DFT results

| Compound | Symmetry | System | Method | Remark | Result | expt. |
|---|---|---|---|---|---|---|
| K3CoZn2F9 | C2/m, no. 12 | - | r²SCAN | - | magnetic moment per atom 0.2 μB/atom | - |
| baddeleyite-type TiO2 | - | - | GGA-PBEsol | - | wavenumber of the lowest-lying optical phonon at the Brillouin zone centre (negative if imaginary) 136.2 cm-1; average high-frequency dielectric constant 7.721; long-wavelength index of refraction (isotropic average) 2.779 | TiO2 (anatase, I41/amd): refractive index 2.5612 (at 589.3 nm); TiO2 (rutile, P42/mnm): electronic permittivity 7.3 (square of refractive index) |
| Sn2S3Se | - | atomically thin sheet | WC | doubtful: the cells may differ in a second way, such as a distortion that only some of them made, so their differences needn't come from the stated change | valence band maximum below the vacuum level 6.6 eV | - |
| WMoSe4 | P-6m2, no. 187 | ε_biax = -1.2% in the (0001) plane | PBE+D3(BJ) | - | cell volume per atom 19 Å^3/atom | - |
| Cs2CdSe2O6 | R-3m | - | LDA | - | calculated bandgap energy 3.9 eV | - |
| NaMgAs | P4/nmm | -1.2% biaxial strain in the (001) plane | GGA-PBE | - | E_strained − E_unstrained 1.770 meV per atom; mean biaxial stress (tension positive) -0.907 GPa | - |
| Ni4MnCu3 | I4/mmm, no. 139 | - | GGA-PBE | - | density of states N(E) averaged over approximately EF ± 0.2 eV 0.965 states/eV per atom; DOS spin polarization near EF -32.41 %; largest local spin magnetic moment μ_spin 3.257 μ_B | - |
| NaBiTe2 | P4/mmm, no. 123 | - | PBE0 | doubtful: the step to a band edge, which was taken from another method's bands, may not hold here | calculated bandgap energy 0.7 eV | - |
| GaAl2AsSb2 | Pm, no. 6 | - | GGA-PBE | - | directional harmonic mean hole mass ⟨1/mh*⟩⁻¹ 0.258 m₀; isotropic shear modulus μ (Hill approximation) 31.81 GPa; polycrystalline Young's modulus (Hill) 79.34 GPa; VRH Poisson's ratio 0.247; empirical-model Hv 4.803 GPa | - |
| Hf2TiVO8 | P2 | +2.4% uniaxial strain along [010], other dimensions held | GGA-PBEsol | doubtful | density of states N(E) averaged over approximately EF ± 0.4 eV 0.279 states/eV per atom; DOS spin polarization near EF 97.62 % | - |
| In5P3As2 | I-4m2 | - | GGA-PBE | - | lattice constant a 4.281 angstrom; length of lattice vector c 30.21 angstrom; theoretical density 4.900 g/cm^3; average nearest-neighbor distance 2.608 angstrom; shortest P–neighbor distance in the first coordination shell 2.595 angstrom; distance from phosphorus to the furthest atom in its first coordination sphere 2.597 angstrom | - |
| Pt8Ge3Si5 | Pm, no. 6 | - | GGA-PBE | - | E_form -0.6 eV per atom | - |
| T2-MgAl2C2 | P-3m1, no. 164 | ε_biax = -1.6% in the (11-20) plane | GGA-PBEsol | - | strain perpendicular to the (11-20) plane 0.700 % | - |
| Mo3ReS5Se3 | Pm, no. 6 | +1% uniaxial strain parallel to [010] | PBE+D3(BJ) | - | distance from rhenium to the furthest atom in its first coordination sphere 2.505 angstrom; avg. transverse strain εT -0.231 % | - |
| Cd2HgS2Se | Cm, no. 8 | - | Stillinger-Weber (force field) | - | cell volume per atom 26 Å^3/atom | - |
| La2CoAlO6 | P4/mmm, no. 123 | ε_biax = +1% in the (100) plane | GGA-PBE | - | E_strained − E_unstrained 2.541 meV per atom; mean biaxial stress (tension positive) 3.796 GPa | - |
| GeSiO4 | Imm2, no. 44 | under 7.5 GPa | GGA-PBE | - | CBM effective mass 0.60 m₀ | - |
| Li2BiNbO6 | R3, no. 146 | - | HSE | - | calculated lowest direct bandgap 2.833 eV | - |
| Sr3HfTi2O9 | P4/mmm, no. 123 | -2.4% uniaxial strain parallel to [001] | GGA-PBEsol | doubtful | directional harmonic mean hole mass ⟨1/mh*⟩⁻¹ 1.205 m₀ | - |
| LaGe | Pnma | on the lattice of LaSi | GGA-PBEsol | - | density of states N(E) averaged over approximately EF ± 0.2 eV 0.820 states/eV per atom | - |
| AgCu2In | P4/mmm, no. 123 | - | GGA-PBE | doubtful | ⟨vF⟩ 11.48 10⁵ m/s | - |
| GeSi6C7 | I-4m2, no. 119 | - | GFN1-xTB (tight binding) | - | cell volume per atom 11 Å^3/atom | - |
| Sc2V2GeSi | P4mm, no. 99 | - | GGA-PBE | - | cell volume per atom 17 Å^3/atom | - |
| MnCoPd3Fe3 | P-4m2, no. 115 | - | SevenNet-l3i5 (machine-learned potential) | without LO-TO splitting | top zone-centre optical mode 264 cm-1 | - |